Computed values

BeTa2Sb2O9 (space group C2/c) by r2SCAN meta-GGA => mean atomic volume 12.7 A^3/atom
Cu2VO4 (space group I41/amd) by r2SCAN meta-GGA => ρ 5.14 g cm⁻³, energy relative to the most stable decomposition products -3 meV per atom, cohesive energy 5.00 eV per atom, density of states at the Fermi level 0.33 per eV per atom
Ho2Ge2O7 (space group Fd-3m) by r2SCAN meta-GGA => ρ 8.09 g cm⁻³
BaCdThTe4 (space group Ama2) by r2SCAN+rVV10 => magnetic moment 0.00 μB per atom
skinnerite (Cu3SbS3) by r2SCAN meta-GGA => computed Eg 1.03 eV [observed: Cu3SbS3 (phase not stated): band gap 1.83 eV (approximate value)]
TcSn16Ge8Si7 (space group P-4) by r2SCAN meta-GGA => B0 59 GPa
Co6Pt18BP3 (space group Pmmm) by r2SCAN meta-GGA => mean atomic volume 14.4 A^3/atom
thortveitite-type In2Ge2O7 (space group C2/m), (20-1) surface by r2SCAN meta-GGA => γ_surf 1.11 J/m^2
Ta3Sb5O16 (space group P-1) by r2SCAN meta-GGA => energy relative to the most stable decomposition products 3 meV per atom
CsInBi (space group P4/nmm) by r2SCAN+rVV10 => magnetic moment 0.00 μB per atom
Nb4N5 (space group P-6m2) by r2SCAN meta-GGA => ρ 7.63 g cm⁻³, energy relative to the most stable decomposition products 189 meV per atom, cohesive energy 6.59 eV per atom, density of states at the Fermi level 0.45 per eV per atom
MnFe4Si3 (space group Cmcm) by r2SCAN meta-GGA => shear modulus G 94 GPa, tensile modulus 239 GPa